Simulation summary

1. oxidation of the Ga–P bond in Ga(OH)<sub>2</sub>(H<sub>2</sub>O)-PH<sub>2</sub> (a cluster model of GaP) by aqueous H<sub>2</sub>O<sub>2</sub> in the presence of H<sub>3</sub>O⁺, microsolvated by 3 additional waters, 1 M etchant with its components preassociated, oxidation via a stepwise route: r2SCAN-D4/SMD//B3LYP-D4 (remark: this method missed its lab check; includes the metal's uptake of water; the metal may hold too few waters) Gibbs energy of the reactant complex relative to the separated reactants (25 °C) -41.2 kJ/mol, Gibbs energy of the first transition state relative to the separated reactants (P-O forms, O-O breaks and 2 H transfers, 25 °C) 12.8 kJ/mol, Gibbs energy of the first intermediate relative to the separated reactants (with the bond whole and no new group other than water on the metal after the oxidant has split, 25 °C) -364.4 kJ/mol, Gibbs energy of the second transition state relative to the separated reactants (H transfer, 25 °C) -365.7 kJ/mol, Gibbs energy of the second intermediate relative to the separated reactants (with the bond whole and no new group other than water on the metal after the oxidant has split, 25 °C) -371.7 kJ/mol, Gibbs energy of the third transition state relative to the separated reactants (Ga-O forms, 25 °C) -354.6 kJ/mol
2. low-cristobalite SiO<sub>2</sub>(101) carrying 4.9 single (Q³) SiOH groups per 100 Å², reaction O-AlEt2* + H → O-AlEt(CH2CH2)* + H2 (hydrogen abstraction by a radical; following O-H* + AlEt3 → O-AlEt2* + C2H6; the grafted Al is bonded to one O and one OH of the surface), simulation cell of area 1.63 nm²: HSE06-D3(BJ)//r2SCAN+rVV10 calculated gap of the thin slab with its surface states (before the step) 5.11 eV, highest occupied level of the slab (before the step, relative to vacuum) -6.53 eV, lowest unoccupied level of the slab (before the step, relative to vacuum) -1.42 eV, calculated gap of the thin slab with its surface states (at the transition state) 3.00 eV, calculated gap of the thin slab with its surface states (after the step, with any gaseous product gone) 3.17 eV, highest occupied level of the slab (after the step, with any gaseous product gone, relative to vacuum) -4.66 eV
3. N_O at the 180° domain wall on (010) in polar orthorhombic HfO<sub>2</sub> (space group Pca2_1), with the tetragonal pattern kept and the polar layers in register, at -1% biaxial strain across the polar axis, charge -1, defect at (0.25, 0.75, 0.25) of the non-polar parent's cell, 3-fold O site, one defect per 53 Å² of wall: LDA on r2SCAN+rVV10 geometries (remark: not checked against measurements; uncorrected for its images' field, which can attract the wall) size of its energy difference between the two domains 0.001 eV
4. RhH(CO)<sub>4</sub>* → RhH(CO)<sub>3</sub>* + CO* on Rh(111): non-spin-polarized r2SCAN+rVV10//rev-vdW-DF2 (remark: the same calculation in rev-vdW-DF2 missed its lab check; these minima needn't be the lowest) forward barrier from the local minimum just before the transition state 0.014 eV, reverse barrier from the local minimum just after the transition state 0.384 eV
5. SiHI<sub>3</sub>* → SiHI<sub>2</sub>* + I* on the Si-terminated NbSi<sub>2</sub>(10-12) surface: rev-vdW-DF2 (remark: this method missed its lab check; an adsorbate has partly split; the barrier may be too low, as DFT didn't follow the whole path) activation barrier from the adsorbed reactant 0.06 eV
6. gas-phase reaction AuMe3(thf) → AuMe3 + THF, thf: tetrahydrofuran: a collision-limit estimate on PBE0-D3(BJ) (remark: not checked against measurements) log10 of an upper bound on the high-pressure rate constant in s⁻¹ (200 °C) 10.6, log10 of an upper bound on the high-pressure rate constant in s⁻¹ (300 °C) 12.0, log10 of an upper bound on the high-pressure rate constant in s⁻¹ (400 °C) 12.9
7. zinc-blende AlAs (F-43m), interstitial Fe, neutral, 2 unpaired electrons, 1e20 defects/cm³: HSE06 (partly with r2SCAN force constants) + T-matrix and Boltzmann transport (remark: the same calculation in r2SCAN missed its lab check; leaves out scattering by the defect's spin or reorientation) lattice thermal conductivity at 200 K 72.6 W/(m K), lattice thermal conductivity at 400 K 40.8 W/(m K), lattice thermal conductivity at 600 K 28.3 W/(m K)
8. cyclo[CCCHCHCHCH]* + O* → cyclo[CCCCHCHCH]* + OH* on Ir(111): optB88-vdW//rev-vdW-DF2 (remark: the same calculation in rev-vdW-DF2 missed its lab check) activation barrier from the separately adsorbed reactants 1.70 eV
9. a-InGaZnO<sub>4</sub> (low density, 5.24 g/cc), In atom (bonded to 6 O; 3.82 Å from the defect) at an O vacancy (charge 0; the missing O was bonded to 2 In and 1 Zn; nearest metals In at 1.6 Å, In at 1.7 Å, Zn at 2.2 Å, Ga at 3.2 Å and Zn at 3.3 Å): LAK on r2SCAN geometries (remark: such values missed their lab check, which had only other elements; a learned potential made the glass) quadrupole coupling C_Q of ¹¹⁵In 89 MHz
10. Ru(0001), with a quarter layer of O in hcp hollows (2×2), O atom (bonded to H and C; donating an H bond to O) of intact adsorbed HCOOH, coverage 0.99 per nm²: r2SCAN ΔSCF on r2SCAN+rVV10 geometries (remark: not checked against measurements) core-level O 1s binding-energy shift (relative to O bonded to H and C in gaseous HCOOH, after adding the adsorbate-free surface's work function) -2.26 eV, initial-state part of the O 1s shift (relative to O bonded to H and C in gaseous HCOOH, after adding the adsorbate-free surface's work function) 0.71 eV, final-state (screening) part of the O 1s shift (relative to O bonded to H and C in gaseous HCOOH, after adding the adsorbate-free surface's work function) -2.97 eV
11. neutral Ne atom interacting with a neutral Ti atom in vacuum, lowest-energy state found, classical scattering from the repulsive branch, as a function of c.m. collision energy: scalar-relativistic Hartree-Fock (remark: not checked against measurements) momentum-transfer cross section (at 100 eV) 2.61 Å², momentum-transfer cross section (at 300 eV) 1.37 Å², momentum-transfer cross section (at 1000 eV) 0.657 Å², momentum-transfer cross section (at 3000 eV) 0.278 Å²
12. a 4-atom Mo cluster on bare TaC(100), unreacted with the surface: DFT-PBEsol (remark: the same calculation in r2SCAN+rVV10 missed its lab check) energy of the heaped or upright form less the flat-lying form 3.12 eV
13. Al termination of θ-CuAl<sub>2</sub>(100) at an adsorbate coverage of one C atom per simulation cell, slab cut with (Al) as the second layer, 1.09 Å beneath the top one, surface area per cell 115 Å²: PBEsol + Boltzmann transport (remark: the same calculation in r2SCAN missed its lab check on pure metals; the bare face reconstructs in this cell; includes a change of the whole surface's reconstruction) diffuseness 1 - p of electron scattering (share of drift momentum lost, 0 if specular) 0.671, added resistivity times thickness per surface of a thick film (averaged over current directions) 9.48 μΩ cm nm, added resistivity times thickness per surface of a thick film (current along [001]) 7.87 μΩ cm nm, added resistivity times thickness per surface of a thick film (current along [010]) 11.07 μΩ cm nm, diffuse-scattering cross-section per defect 23.7 Å², rise in resistivity times thickness over the clean surface's, scaled to one defect per nm² 3.35 μΩ cm nm
14. amorphous oxide of In and Zn in the atomic ratio 1:3, Zn atom (bonded to 4 O; 3.93 Å from the defect) at an O vacancy (charge 0; the missing O was bonded to 1 In and 3 Zn; nearest metals Zn at 1.8 Å, Zn at 1.8 Å, Zn at 1.8 Å, In at 2.2 Å and Zn at 3.1 Å): HSE06 on r2SCAN geometries (remark: such values missed their lab check; a learned potential made the glass; includes a lasting rearrangement of the glass) quadrupole coupling C_Q of ⁶⁷Zn 20.2 MHz
15. Si surface vacancy on CuAl<sub>2</sub>-structured Zr<sub>2</sub>Si(101) with mixed Si–Zr termination, most stable bulk-truncated termination: RPBE (remark: not checked against measurements; uses lower magnetic states in which it wasn't relaxed; this ideal face wouldn't be stable in equilibrium) effective formation energy (against the bulk, stoichiometric crystal at 300 °C) 1.26 eV
16. aqueous-phase ligand exchange between [Sn(OH)<sub>4</sub>(H<sub>2</sub>O)<sub>2</sub>] and H<sub>4</sub>SiO<sub>4</sub> yielding [Sn(H<sub>3</sub>SiO<sub>4</sub>)(OH)<sub>3</sub>(H<sub>2</sub>O)<sub>2</sub>] + H<sub>2</sub>O, ligand, in any protonation state: silicate: ωB97M-V/C-PCM//B3LYP-D4 with no outer waters (remark: not checked against measurements, and ωB97M-V/SMD's mean absolute error on binding constants is 8.1 log units) log10 of the equilibrium constant at 25 °C 2.7